DFT results

When Ti₄PtS₁₀ (C2/m) (+2% biaxial strain in the (001) plane) is calculated with rev-vdW-DF2 (remark: doubtful: the gap is so narrow that the bands may be crossed or inverted), the computed direct band gap is 0.234 eV. When C₁₄H₁₂O₈S₄ (P-1) (+1% uniaxial strain along [001]) is calculated with HSE06+D3(BJ), the computed direct band gap is 1.593 eV and the m_h* (harmonic average over directions) is 2.160 m_0.